DFT results

HISS+SOC run on Cs2H2Pd (Pnnm) finished: computed energy band gap = 2.69 eV
LDA run on L21 Co2GaTa, (110) surface plane, 8.3 Å film finished: density of states within about 0.2 eV of the Fermi energy = 0.903 states/eV per atom, maximum site-projected spin moment = 0.000 Bohr magnetons
LDA run on B2S4Sr (P2/m), Te incorporated on the S sublattice (TeS) (site 2 of 2), 1 in 16 (remark: doubtful: it includes the strain energy of another functional's geometry) finished: substitution energy = 1.95 eV
r2SCAN run on O6Pb3Sn (R-3), (11-20) surface plane, 8.9 Å film (remark: doubtful: the cells may differ in a second way, such as a distortion that only some of them made, so their differences needn't come from the stated change) finished: electron affinity = 4.38 eV